Compound  Symmetry  Case  Method  Remark  Result  measured
SnZnY₂  P1̄  In on the Sn site (In_Sn), 1-in-8 replacement  PET-OMAD-S (machine-learned potential)  -  substitutional energy 0.81 eV  -
Ta  Im3̄m  (311) surface, thickness t = 6.4 Å  hybrid DFT (HSE06)  -  calculated Eg 0.00 eV  bulk Ta (Im-3m): band gap = 0 eV (a metal, no gap)
3R-WS2  R3m  -  HSE06+D3(BJ)  -  calculated Eg (direct) 2.328 eV  smallest direct gap = 2.06 eV (3R, 77 K, A exciton transition energy, exciton binding not added)
Rh₃MgCa₂  -  (101̄0)-cut slab, about 10 Å thick, orientation given in the ordered crystal's axes, with strontium in place of the outermost calcium  hybrid DFT (HSE06)  -  calculated Eg 0.00 eV  -
AuTa₄SiC₂  P6̄m2  (112̄0) surface, thickness t = 7.9 Å  r2SCAN+D3(BJ)  -  workfunction 4.16 eV  -
Ti₂ZrHf₅N₄  P1  neutral Hf on the Ti site (Hf_Ti), calculated in a cell of 36 atoms  hybrid DFT (HSE06)  -  D(E) averaged from about 0.4 eV below to about 0.4 eV above EF 0.338 states/eV per atom  -
Mg2Cd2ZnTe5  I-4m2  In substituting for Cd, 25% In  DFT-PBEsol  doubtful  net spin magnetic moment per cell 0.250 μ_B; maximum local spin moment 0.057 μ_B  -
Ga₉Ag₂Mg₃  Immm  -  SG4  doubtful: it includes the strain energy of another functional's geometry  E_form -0.12 eV atom⁻¹  -
SrFeO2Cl  C2/m  (010) surface, 7.8 Å film  PBEsol+DMFT  not the ground state  highest long-lived on-site d-electron moment in the paramagnetic (PM) phase 4.703 μ_B; maximum instantaneous local moment of a d shell 4.730 μ_B  -
Pd₄SrSi  Pmma  neutral missing Sr atom (v_Sr), vs. pure elements, 24 atoms/cell  DFT-PBEsol  -  defect formation energy 3.91 eV  -
Rh₄Ir₅  I4/mmm  (100) surface, thickness t = 8.1 Å  DFT (r2SCAN)  -  surface formation energy 2.78 J/m2  -
CaBa₂B₂Se₅S  P1  -  PET-OMAD-S (machine-learned potential)  -  bulk modulus K 36 GPa  -
Al₂In₄N₅P  P3m1  O on the N site (O_N) (site 5 of 5), 1-in-15 replacement  r2SCAN+D3(BJ)-ATM  doubtful  substitutional energy -1.92 eV  -
TiTa2NbC4  I-4m2  (100) surface, 8.8 Å film  DFT (r2SCAN)  -  D(E) averaged from about 0.2 eV below to about 0.2 eV above EF 0.270 states/eV per atom  -
Sn₂TiS₆  -  isolated sheet  DFT (LDA)  -  EA 6.53 eV  -
ZnCaP  C2/m  (110) surface, thickness t = 7.4 Å  DFT-PBEsol  -  E_vac − E_VBM 3.88 eV  -
TaScO₄  P2/m  neutral missing Ta atom (v_Ta), calculated in a cell of 24 atoms  r2SCAN+D3(BJ)  doubtful: the cell, or its vacuum, may be too small for this result  average outward displacement of the defect's nearest neighbors 0.458 Å; maximum displacement of a host atom from its unrelaxed position 1.123 Å  -
InAu₅Mn  P4/mmm  -  DFT-PBEsol  -  volume per atom 18.5 Å^3/atom  -
ordered CoGa₀.₇₅Al₀.₂₅  P4/mmm  (110) surface, thickness t = 4.0 Å  HISS  doubtful  workfunction 4.34 eV  -
Al₇Ni₃CoRh₃  P1  neutral Ni on the Al site (Ni_Al) (site 4 of 7), vs. pure elements, 28 atoms/cell  hybrid DFT (HSE06)  doubtful: it includes the strain energy of another functional's geometry  defect formation energy 1.73 eV  -
C49 TiSi₂  Cmcm  Mo on the Ti site (Mo_Ti), dopant: Mo, 10%  hybrid DFT (HSE06)  -  D(E) averaged from about 0.4 eV below to about 0.4 eV above EF 0.254 states/eV per atom  -
MnLi₂Br₂Cl₂  Pmm2  -  r2SCANh  -  calculated Eg 4.21 eV  -
PuBr3  Cmcm  sheet, 2 layers  LDA+U  -  maximum local spin moment 4.784 μ_B  -
Mn2Zn5Ga  Pbam  neutral H interstitial, 32-atom cell  DFT (LDA)  -  D(E) averaged from about 0.4 eV below to about 0.4 eV above EF 0.472 states/eV per atom; spin polarization P close to the Fermi level -6.44 %; net spin magnetic moment per cell 19.18 μ_B; maximum local spin moment 2.561 μ_B  -